Simulation summary

crystal  symmetry  theory  remark  magnetization M [μB per atom]
TiVAl6  P4/mmm  DFT-r2SCAN  -  0.0
cubic VOs<sub>2</sub>Be  Fm-3m, no. 225  DFT-r2SCAN  -  0.0
Fe2Ni5Si  P4/mmm  DFT-r2SCAN  -  1.0
tetragonal Li<sub>8</sub>CuO<sub>4</sub>(O<sub>2</sub>)<sub>3</sub>  P4/mmm, no. 123  DFT-PBE  -  0.2
tetragonal Cu<sub>2</sub>CdSiSe<sub>4</sub>  I-4, no. 82  HSEsol  -  0.0
rhombohedral MgMn<sub>3</sub>Fe<sub>8</sub>O<sub>16</sub>  R3m, no. 160  r2SCAN+U  -  0.5
MnPb8O  C2/m  DFT-r2SCAN  -  0.0
monoclinic ScSiBO<sub>5</sub>  C2/c, no. 15  DFT-r2SCAN  -  0.0
VNiCs2Cl6  I4/mmm, no. 139  DFT-PBE  -  0.0
EuCdO2  R-3m  DFT-r2SCAN  the magnetic order is undecided  1.7
orthorhombic RbAgPO<sub>4</sub>  Pccm, no. 49  DFT-r2SCAN  -  0.0
NaCuO  P63/mmc  DFT-r2SCAN  -  0.0
LaRhO3  Pnma  DFT-PBE  -  0.0
monoclinic BiCdO<sub>2</sub>I  P2<sub>1</sub>/m, no. 11  DFT-HSE06  -  0.0
monoclinic lithium iron silicate  P2<sub>1</sub>/c, no. 14  r2SCAN+U  -  0.0
tetragonal ordered Mg<sub>0.8</sub>Cd<sub>0.2</sub>S  I4/m, no. 87  HSEsol  -  0.0
AgBiW2O8  I-4  DFT-HSE06  -  0.0
Ba2TaReO6  Fm-3m  DFT-r2SCAN  -  0.2
RbRhOF4  C2/m  r2SCAN+rVV10  -  0.0
orthorhombic CsC<sub>2</sub>N<sub>2</sub>I<sub>3</sub>  Pmmn, no. 59  r2SCAN+rVV10  -  0.0
Sc6Rh16Si7  Fm-3m  DFT-r2SCAN  -  0.0
orthorhombic Cs<sub>4</sub>PtCrSe<sub>4</sub>  Pmmn, no. 59  DFT-PBE  -  0.0
orthorhombic Fe<sub>3</sub>Si<sub>2</sub>  Pnma, no. 62  DFT-r2SCAN  -  1.3
RuGa2  I4/mmm  DFT-r2SCAN  -  0.0